| Compound | Space group | System | Theory | Result |
|---|---|---|---|---|
| ZnPd₉Hf₂ | P4/mmm, no. 123 | - | r²SCAN | interband ε2 (0.5 eV) 27; interband ε2 (0.75 eV) 24; interband ε2 (1 eV) 11; interband ε2 (1.25 eV) 10; interband ε2 (1.5 eV) 15; interband ε2 (2 eV) 34 |
| RhNi₆V | Amm2, no. 38 | - | r²SCAN | net moment 0.3 μB/atom |
| SnPuCl₅ | P2₁/m, no. 11 | 119Sn Mössbauer parameters | r2SCAN+rVV10 | isomer shift against CaSnO3 or SnO2 (Sn) 4.27 mm/s; quadrupole splitting (Sn) -0.52 mm/s; field gradient Vzz (Sn) 5.53 ×10²¹ V/m²; field gradient's asymmetry (Sn) 0.91 |
| U₂S₃I₂ | C2/m, no. 12 | - | r2SCAN+rVV10 | mean electron mass 4.40 m_e |
| MoV₆ | R3̄, no. 148 | - | r²SCAN | interband ε2 (3 eV) 22; interband ε2 (5 eV) 9.6 |
| Mg3Pd4In4 | Immm | - | r²SCAN | mean Bader charge (Mg) 1.56 e; mean Bader charge (Pd) -1.37 e; mean Bader charge (In) 0.19 e |
| Mg₂La₁₃ | P1̄, no. 2 | - | r²SCAN | mean Bader charge (La) 0.11 e; mean Bader charge (Mg) -0.72 e |
| CrTa₄Si₃ | I4/mcm, no. 140 | - | r²SCAN | nearest neighbours (Cr–Cr) 2.46 Å; nearest neighbours (Si–Si) 2.46 Å; nearest neighbours (Cr–Si) 2.53 Å; nearest neighbours (Ta–Si) 2.61 Å |
| hexagonal MnNiGe | P63/mmc | - | r²SCAN | largest spin moment within a sphere 3.76 μB; best other order less best altermagnet -104 meV per magnetic atom |
| Pd₂Ba₃As₂ | Immm, no. 71 | - | HSE06 | calculated band gap 0.0 eV |
| Cs₄P₃ | Cmcm, no. 63 | - | r2SCAN+rVV10 | electron density of states mass 7.4 m_e; effective density of conduction states at 300 K 5.1e+20 per cm³; distance to the next conduction band of its spin 0.69 eV; hole mass 3.7 m_e; hole density of states mass 3.6 m_e; effective density of valence states at 300 K 1.7e+20 per cm³ |
| aluminum tantalate | I4₁/a, no. 88 | - | r²SCAN | distance to the next valence band 0.00 eV |